crystal	space group	method	real part of the dielectric constant at a wavelength of 633 nm	imaginary part of the dielectric function at 633 nm
LaIrAl5	P4/mmm	r2SCAN meta-GGA	-0.10	18
Zr2Co2Ag	P4/mbm	r2SCAN meta-GGA	2.5	25
Ru2AlP	P4/mmm	r2SCAN meta-GGA	10	11
Zr9S2	I4_1/amd	r2SCAN meta-GGA	-1.4	23
Ba3In4Ge2	C2/m	r2SCAN meta-GGA	3.8	17
Ti8C4ON3	R-3m	r2SCAN meta-GGA	0.49	6.1
Ag4AuGa3	I4/mmm	r2SCAN meta-GGA	-24	14
ScTa2Ru5B2	Cmmm	r2SCAN meta-GGA	23	27
Nb5Ru6Al	Immm	r2SCAN meta-GGA	12	33
Cu4AuAl	C2/m	r2SCAN meta-GGA	-13	6.1
Ca2NiAu3Ga4	P-4m2	r2SCAN meta-GGA	-11	15
In2Se	I4_1/amd	r2SCAN+rVV10	7.4	24
Sc3SiC	Cmcm	r2SCAN meta-GGA	4.1	17
PdSnP	P21/c	r2SCAN meta-GGA	12	27
Re3As7	Im-3m	r2SCAN meta-GGA	32	14
RuPtGa2	P4/mmm	r2SCAN meta-GGA	-0.19	16
Sr2Au4Al3Sn	P-4m2	r2SCAN meta-GGA	-17	19
SrLaIr4	F-43m	r2SCAN meta-GGA	-13	32
La2Ni3Zn5	P-4m2	r2SCAN meta-GGA	-10	19
MgHfPd2Bi2	I-42d	r2SCAN meta-GGA	14	18
V3Al	P4/mmm	r2SCAN meta-GGA	3.6	26
MgTiPtGa	F-43m	r2SCAN meta-GGA	0.56	16
L12 Fe3Ga	Pm-3m	r2SCAN meta-GGA	-18	28
CuRh2Se4	C2/m	r2SCAN meta-GGA	6.6	21
LuAuGe	P6_3mc	r2SCAN meta-GGA	22	23
NiBi3	P2_1/m	r2SCAN+rVV10	-5.8	24
LaNi2Ge	P6_3/mmc	r2SCAN meta-GGA	-2.9	14
MgTa6C3S6	C2/m	r2SCAN meta-GGA	7.0	3.3
SrNi3	R-3m	r2SCAN meta-GGA	-2.9	13
MnPd4Au4	I4/mmm	r2SCAN meta-GGA	-5.4	17
Ni2HfAl	P6_3/mmc	r2SCAN meta-GGA	4.0	13
Y2PtSe	R-3m	r2SCAN meta-GGA	-0.99	6.2